Calculated properties

La4 N2 Se3 (space group C2/c, no. 15), (110) face, outermost layer Se, subsurface La by r2SCAN+rVV10 => filled surface states above valence top 0.12 eV, tensile surface stress averaged over directions 0.5 N/m
K2CaZr(C2O4)4·8H2O (space group I-4, no. 82), (100) face, outermost layer O, subsurface O (out of 3 O), C, half a layer of H, C, 2 O (out of 3 O), O, 2 H, 2 O and O by r2SCAN+rVV10 => filled surface states above valence top 0.86 eV, empty surface states below conduction bottom 0.11 eV, tensile surface stress averaged over directions 0.1 N/m
Ca1 O4 Si1 Sr1 (space group P21/m, no. 11), (010) face, outermost layer O, subsurface SrCaSiO2 by r2SCAN => filled surface states above valence top 0.75 eV, tensile surface stress averaged over directions -0.2 N/m
F3 Fe1 Na1 (space group Cmcm, no. 63), (011) face, outermost layer F, subsurface F and F by r2SCAN+U => filled surface states above valence top 1.18 eV, empty surface states below conduction bottom 0.90 eV, tensile surface stress averaged over directions 0.3 N/m
SrLaAuTe2S (space group Cmcm), (100) surface, ending in SrLaAuTe2S over SrLaAuTe2S by r2SCAN+rVV10 => filled surface states above valence top 0.12 eV, tensile surface stress averaged over directions 0.3 N/m
K2Mg(CO3)2·4H2O (space group P21/c, no. 14), (10-2) face, outermost layer H, subsurface K by r2SCAN+rVV10 => filled surface states above valence top 0.38 eV, tensile surface stress averaged over directions -0.1 N/m
rooseveltite (BiAsO4), (010) face, outermost layer half a layer of O, subsurface O, BiO, As, O, O, As, BiO, O, 2 O and O by r2SCAN => filled surface states above valence top 0.51 eV, tensile surface stress averaged over directions 0.6 N/m
BaZnF4 (space group Cmc21), (100) surface, ending in BaZnF4 over BaZnF4 by r2SCAN => filled surface states above valence top 0.30 eV, tensile surface stress averaged over directions 0.8 N/m
Ba2 Ca1 O8 V2 (space group R-3m, no. 166), (01-15) face, outermost layer O, subsurface 2 O, O and Ba2CaV2 by r2SCAN => filled surface states above valence top 0.29 eV, tensile surface stress averaged over directions 1.0 N/m
Cd1 Li2 O4 Si1 (space group Pmn21, no. 31), (010) face, outermost layer Li2O2, subsurface O by r2SCAN => filled surface states above valence top 0.16 eV, tensile surface stress averaged over directions -0.1 N/m
SrRuO4 (space group I41/a), (001) surface, ending in 2 O over SrRu by r2SCAN => filled surface states above valence top 0.10 eV, tensile surface stress averaged over directions 0.7 N/m
FeSbO4 (space group Cmmm), (131) surface, ending in O over O and FeSb by r2SCAN+U => filled surface states above valence top 0.17 eV, tensile surface stress averaged over directions 0.9 N/m
O21 S6 Sb2 (space group P-1, no. 2), (011) face, outermost layer 2 O, subsurface O by r2SCAN+rVV10 => filled surface states above valence top 0.53 eV, empty surface states below conduction bottom 0.34 eV, tensile surface stress averaged over directions -0.1 N/m
O5 S1 Sn1 (space group C2/c, no. 15), (100) face, outermost layer O, subsurface O and SnOS by r2SCAN => filled surface states above valence top 0.14 eV, empty surface states below conduction bottom 0.50 eV, tensile surface stress averaged over directions 0.9 N/m
kappa-Al2O3, (110) face, outermost layer AlO (out of Al5O8), subsurface Al4O7 (out of Al5O8) and Al6O8 by r2SCAN => filled surface states above valence top 0.37 eV, empty surface states below conduction bottom 1.43 eV, tensile surface stress averaged over directions 0.6 N/m
Ge2 Na2 O7 Zr1 (space group P-1, no. 2), (1-10) face, outermost layer O, subsurface O by r2SCAN => filled surface states above valence top 0.20 eV, tensile surface stress averaged over directions 1.5 N/m
F6 Sr1 Zn2 (space group P-31m, no. 162), (10-10) face, outermost layer half a layer of SrF2, subsurface Zn by r2SCAN => filled surface states above valence top 0.31 eV, tensile surface stress averaged over directions -0.2 N/m
Ba3Al2Se6 (space group C2/c), (001) surface, ending in Ba over Se by r2SCAN+rVV10 => filled surface states above valence top 0.27 eV, tensile surface stress averaged over directions 0.3 N/m
Ba2TeSe (space group R-3m), (10-11) surface, ending in half a plane of Te over Ba by r2SCAN+rVV10 => filled surface states above valence top 0.43 eV, tensile surface stress averaged over directions 0.1 N/m
Mn1 O3 Se1 (space group P21/c, no. 14), (011) face, outermost layer O, subsurface Mn and SeO2 by r2SCAN+U => filled surface states above valence top 0.26 eV, empty surface states below conduction bottom 0.35 eV, tensile surface stress averaged over directions 0.1 N/m
Mo4 O11 Y4 (space group Pbam, no. 55), (010) face, outermost layer Y, subsurface Y and 4 O by r2SCAN+U => filled surface states above valence top 0.20 eV, empty surface states below conduction bottom 0.66 eV, tensile surface stress averaged over directions -1.3 N/m
Hg2 Mg1 S3 (space group Imm2, no. 44), (110) face, outermost layer half a layer of Mg, subsurface S by r2SCAN+rVV10 => filled surface states above valence top 0.27 eV, tensile surface stress averaged over directions -0.1 N/m
Ba3Al2P4 (space group Pnma), (001) surface, ending in Ba over P by r2SCAN+rVV10 => filled surface states above valence top 0.13 eV, tensile surface stress averaged over directions 0.6 N/m
In1 P3 Sr3 (space group Pnma, no. 62), (101) face, outermost layer Sr (out of SrP), subsurface P (out of SrP) and Sr by r2SCAN+rVV10 => filled surface states above valence top 0.27 eV, empty surface states below conduction bottom 0.23 eV, tensile surface stress averaged over directions -0.1 N/m
ZrSi2O6 (space group C2/c), (100) surface, ending in 2 O over Si and O by r2SCAN => filled surface states above valence top 0.35 eV, empty surface states below conduction bottom 0.41 eV, tensile surface stress averaged over directions -0.8 N/m
Ba1 F7 Mg1 Mn1 (space group P21/c, no. 14), (10-3) face, outermost layer half a layer of Ba1 F7 Mg1 Mn1, subsurface Ba1 F7 Mg1 Mn1 and Ba1 F7 Mg1 Mn1 by r2SCAN+U => filled surface states above valence top 0.32 eV, tensile surface stress averaged over directions 0.3 N/m
F7 Sr1 Ta1 (space group P21/m, no. 11), (001) face, outermost layer half a layer of F, subsurface half a layer of F and TaF2 by r2SCAN => filled surface states above valence top 0.63 eV, tensile surface stress averaged over directions 1.1 N/m
Cr1 S3 Y1 (space group Pnma, no. 62), (121) face, outermost layer S (out of 3 S), subsurface 2 S (out of 3 S) and S by r2SCAN => filled surface states above valence top 0.42 eV, empty surface states below conduction bottom 0.17 eV, tensile surface stress averaged over directions 1.2 N/m
Ge1 S2 (space group I-42d, no. 122), (001) face, outermost layer half a layer of Ge, subsurface 2 S by r2SCAN => filled surface states above valence top 0.56 eV, tensile surface stress averaged over directions 0.6 N/m
Al2 C3 N6 (space group R-3c, no. 167), (10-11) face, outermost layer N, subsurface CN by r2SCAN => filled surface states above valence top 1.00 eV, tensile surface stress averaged over directions 0.8 N/m
GaAlO3 (space group Pna21), (010) surface, ending in half a plane of O over half a plane of O, Al, Ga2AlO3, O, O, Ga2AlO3, Al and 2 O by r2SCAN => filled surface states above valence top 0.93 eV, empty surface states below conduction bottom 0.96 eV, tensile surface stress averaged over directions 1.7 N/m
Cu1 O6 Y3 (space group P-1, no. 2), (110) face, outermost layer O, subsurface O and Y by r2SCAN => filled surface states above valence top 0.21 eV, tensile surface stress averaged over directions 2.8 N/m